Computed values

With optB88-vdW//rev-vdW-DF2, we obtain for COH(ads) → OH(ads) + C(ads) on Ru(0001) (remark: the same calculation in rev-vdW-DF2 missed its lab check) a reaction barrier measured from the adsorbed reactant of 1.13 eV.